{"compound": "α-cristobalite SiO₂(101) surface with 4.9 single silanol groups/nm²", "system": "reaction O-H* + Si3H8 → O-SiH2(SiH3)* + SiH4 (first ligand exchange), slab area 1.63 nm² per cell", "method": "RPBE//r2SCAN+rVV10", "remark": "r2SCAN+rVV10 missed its lab check on barriers", "E_a (from the adsorbed state) [eV]": 1.66, "barrier height measured from the separated reactants [eV]": 2.00, "E_a,rev (from adsorbed products) [eV]": 2.43, "overall kinetic barrier (largest E_later − E_earlier over all pairs of states, counting desorption) [eV]": 2.00}
{"compound": "amorphous InGaZnO₄ surface carrying 6.9 × 10¹⁴ OH/cm²", "system": "band of the Si-H stretch of SiH3 bonded to O (the 3rd highest in wavenumber of 3 such; one mode per cell) at the reacting site before the step O-H* + O-SiH3* → (O)2SiH2* + H2 (earlier: SiH3(NiPr2) binds at O-H and loses NiPr2 as HNiPr2), supercell cross-section 1.2 nm²", "method": "rev-vdW-DF2", "remark": "one small patch, and a learned potential made the glass", "average interatomic distance in the bonds that stretch [Å]": 1.508}
{"compound": "amorphous oxide of In and Ga in the atomic ratio 1:2", "system": "Ga atom (bonded to 5 O; 3.85 Å from the defect) at an O vacancy with one H 4.3 Å away (charge +1; as H on metal; the missing O was bonded to 1 In and 2 Ga; the metals nearest to the vacant site are Ga at 1.9 Å, In at 2.0 Å, Ga at 2.3 Å, In at 2.9 Å and Ga at 3.5 Å)", "method": "HSE06 on r2SCAN geometries", "remark": "such values missed their lab check; a learned potential made the glass", "⁷¹Ga quadrupole coupling constant (C_Q) [MHz]": -17.7}
{"compound": "zinc-blende gallium(III) phosphide", "system": "Te(P)–V(Ga), charge +1, spin 3/2, about C3v symmetry, nucleus: P with 4 Ga at 2.35 to 2.38 Å, 6.68 Å from the atom with the most spin, mean of 3 alike", "method": "DD-PBE0 on HSE06 geometries", "remark": "the ground state is unsure", "net spin within the atom's Voronoi cell [electrons]": 0.015}
{"compound": "H-terminated Si₀.₅Ge₀.₅(100)-(2×1) with one H per dimer atom", "system": "etch step (*Ge)2(*SiH)Ge• + XeF2(g) → (*Ge)2(*SiH)GeF + XeF(g) (the dangling bond taking F from XeF2), supercell cross-section 1.22 nm²", "method": "RPBE//r2SCAN+rVV10", "remark": "not checked against measurements; one random arrangement of the alloy", "binding energy of the reactant to the surface (negative if bound) [eV]": 0.13}
{"compound": "sapphire (aluminum oxide)", "system": "C(Al)–Y(Al), charge +1, atom: Y with 6 O at 1.99 to 2.38 Å and 1 C at 3.12 Å, part of the defect", "method": "HSE06 ΔSCF on r2SCAN geometries", "remark": "such values missed their lab check, which had only other elements", "Y 3d core-level binding energy shift relative to substitutional Y on the Al site in charge state 0 [eV]": 0.29}
{"compound": "amorphous Ga-Zn oxide (Ga:Zn = 1:1)", "system": "Ga atom (bonded to 4 O at 1.82 to 1.90 Å), defect-free, quenched sample 5", "method": "HSE06 on r2SCAN geometries", "remark": "such values missed their lab check; a learned potential made the glass", "⁷¹Ga quadrupole coupling constant (C_Q) [MHz]": 11.2}
{"compound": "gas-phase dissociation Y(NEtMe)2(OH) → Y(NEtMe)(OH) + NEtMe", "method": "B2GP-PLYP-D3(BJ)//ωB97X-D3(BJ)", "remark": "not checked against measurements", "bond strength (BDE, 0 K) [eV]": 3.54}
{"compound": "elementary step SiBrI₃* → SiBrI₂* + I* on the Si-terminated ZrSi₂(021) surface, axes c < a < b", "method": "rev-vdW-DF2", "remark": "this method missed its lab check; an adsorbed state has a lower form, perhaps behind a barrier; no saddle, as the path falls straight to the products; the top lies below the separated reactants or products", "peak energy of the proposed reaction pathway with respect to the adsorbed reactant [eV]": -0.01}
{"compound": "amorphous oxide of Ga and Zn in the atomic ratio 5:1", "system": "O atom (bonded to 3 Ga at 1.83 to 1.98 Å), undefected host, quenched structure no. 8", "method": "HSE06 on r2SCAN geometries", "remark": "such values missed their lab check; a learned potential made the glass", "electric quadrupole coupling constant C_Q of the O-17 nucleus [MHz]": 6.27}
{"compound": "lithium and hafnium co-doped GaN, rocksalt phase, at 4.17% and 8.33% of the cation sites, respectively", "system": "0 GPa, Ga₄₂Hf₄Li₂N₄₈ quasirandom supercell, single configuration", "method": "LDA", "remark": "the same calculation in r2SCAN+rVV10 missed its lab check", "relative energy (wurtzite phase = 0) [meV per formula unit]": 648.4}
{"compound": "a shorted capacitor of wurtzite Zn0.67Mg0.33O (0001) between Ti-ended TiB2(0001) electrodes", "system": "8 cation planes thick, ordered alloy with zigzag chains of the rarer cation, AlB2-type TiB2 strained to fit the film, single domain, planes counted from the interface that the polarization points away from", "method": "r2SCAN+rVV10", "remark": "not checked against measurements; the electrode is strained by up to 7.3%; an interface reacted", "layer-averaged cation Bader charge (cation layer 7) [e]": 1.02, "layer-averaged cation Bader charge (cation layer 8) [e]": 0.52}